rhombohedral Hf1 O6 Pb2 Zr1 in R3m, +1.6% uniaxial deformation along [0001] by PET-OMAD-S (machine-learned potential) -> cell volume per atom 14.4 Å3/atom